DFT results

## Ba2As [I4/mmm], Pb substituting for As, 1 in 10
HSE06 results
average DOS within approximately ±0.4 eV of the Fermi level: 0.385 states/eV per atom

## Ba5V5O14 [No. 164], niobium on the vanadium site (site 2 of 3), 1 in 5
MGGAC results
average DOS within approximately ±0.4 eV of the Fermi level: 0.269 states/eV per atom
spin polarization P close to the Fermi level: 92.72 %
total spin moment ms of the cell: 5.033 Bohr magnetons
largest on-site spin moment: 1.994 Bohr magnetons

## URhAl [No. 189], nickel on the rhodium site (next to 6 Al and 3 U), 1 in 9
PBEsol results
average DOS within approximately ±0.4 eV of the Fermi level: 1.739 states/eV per atom
spin polarization P close to the Fermi level: 53.22 %
total spin moment ms of the cell: 15.84 Bohr magnetons
largest on-site spin moment: 1.557 Bohr magnetons

## HfZrTiIn [No. 47]
PBEsol results
average DOS within approximately ±0.4 eV of the Fermi level: 1.038 states/eV per atom
enthalpy of mixing ΔH_mix from the P4/mmm end members HfTi2In and HfZr2In: 8.996 meV per atom

## BaSrPdAg [No. 216], neutral strontium-site vacancy, 32-atom cell
r²SCAN+SOC results
average DOS within approximately ±0.4 eV of the Fermi level: 0.458 states/eV per atom

## Nb2Mn3Al [No. 194]
r2SCAN results
average DOS within approximately ±0.4 eV of the Fermi level: 0.961 states/eV per atom
spin polarization P close to the Fermi level: -6.65 %
Voigt–Reuss–Hill shear modulus: 73.42 GPa
E_VRH: 180.6 GPa
C11: 216.0 GPa
C12: 15.07 GPa

## Mn3Pt12Sn [No. 123], neutral platinum-site vacancy (site 1 of 5), 32-atom cell
PBEsol results
average DOS within approximately ±0.4 eV of the Fermi level: 0.800 states/eV per atom
spin polarization P close to the Fermi level: 28.44 %
total spin moment ms of the cell: 24.77 Bohr magnetons
largest on-site spin moment: 3.826 Bohr magnetons

## Y5Au2Sb [No. 140], neutral yttrium interstitial, 32-atom cell
PBEsol results
average DOS within approximately ±0.4 eV of the Fermi level: 0.882 states/eV per atom

## Ta2W4Mo [No. 166], manganese on the tungsten site (next to 3 Mo, 4 Ta and 7 W), 1 in 16
r2SCAN results
average DOS within approximately ±0.4 eV of the Fermi level: 0.394 states/eV per atom

## LaSc2Rh9 [No. 12]
r2SCAN results
average DOS within approximately ±0.4 eV of the Fermi level: 0.942 states/eV per atom

## Mg4Zn3 [No. 191], indium on the magnesium site (14-fold site), 1 in 24
r2SCAN results
average DOS within approximately ±0.4 eV of the Fermi level: 0.294 states/eV per atom

## TiCo2Ni [No. 123]
BEEF-vdW results
average DOS within approximately ±0.4 eV of the Fermi level: 0.863 states/eV per atom
spin polarization P close to the Fermi level: -61.56 %
largest on-site spin moment: 1.030 Bohr magnetons

## enargite-type Cu3SbS4
LDA results
remark: doubtful: the average over energy may be far from the value at the Fermi level itself, and can even change the other way
average DOS within approximately ±0.4 eV of the Fermi level: 0.235 states/eV per atom

## ordered Sc3.5Ga1.5N [No. 65], neutral nitrogen-site vacancy, 24-atom cell
HSE06 results
average DOS within approximately ±0.4 eV of the Fermi level: 0.477 states/eV per atom

## C14 YbOs2
rMS-RPBEl results
average DOS within approximately ±0.4 eV of the Fermi level: 0.958 states/eV per atom

## Ti5TaAl2C4 [No. 164], neutral carbon-site vacancy (next to 6 Ti), 48-atom cell
r2SCAN results
average DOS within approximately ±0.4 eV of the Fermi level: 0.372 states/eV per atom